Computed values

Task: estimate the optB86b-vdW result for the (100) Al4InP2As3 surface (Imm2) (slab thickness = 4.0 Å).
Answer: VBM depth below vacuum 5.30 eV

Q: What does r²SCAN+SOC give for a neutral Ga vacancy defect (5-fold site) in Ga3InRh4Ca2 (P-4m2) (supercell size: 30 atoms)?
A: The density of states N(E) averaged over approximately E_F ± 0.4 eV is 0.460 states/eV per atom.